{"formula": "GaN", "case": "complex of a N vacancy and a Sc dopant on a Ga site (VN–ScGa), charge -1, spin 1, about Cs symmetry, nucleus: Ga with 3 N at 1.99 to 2.00 Å, 2.87 Å from the atom with the most spin", "xc": "DD-PBE0 on HSE06 geometries", "remark": "the ground state is unsure; the isotropic part lacks core polarization", "isotropic hyperfine parameter a(⁶⁹Ga) [MHz]": 700, "anisotropic part (A∥ − a_iso)/2 of the ⁶⁹Ga hyperfine interaction [MHz]": 24.4}